Computed values

β-gallium oxide, complex formed by an In atom occupying a Ga lattice site and a Be atom occupying a Ga lattice site, charge +1, spin 1, on the Ga site with 4 O at a mean 1.84 Å and the Ga site with 6 O at a mean 2.00 Å, about C1 symmetry, nucleus: Ga with 4 O at 1.82 to 1.93 Å, 3.2 Å from the atom with the most spin | r²SCAN on HSE06 geometries (remark: the sign means little, as η is near 1) | ⁶⁹Ga quadrupole coupling constant 27.3 MHz
α-gallium nitride, K atom occupying a Ga lattice site, charge +1, spin 3/2, about Cs symmetry, nucleus: Ga with 4 N at 1.95 Å, 2.79 Å from the atom with the most spin | PBEsol on HSE06 geometries (remark: a state with opposed spins is lower; the ground state is unsure) | ⁶⁹Ga quadrupole coupling constant -1.03 MHz | Voronoi atomic spin population ρ -0.002 electrons